DFT results

r²SCAN run on BeZn2Ge3As6 (C2) finished: mean Be-site bond distance (CN = 4) = 2.262 Å
r²SCAN run on Ba3Be2As4 (C2/m) finished: mean Be-site bond distance (CN = 4) = 2.441 Å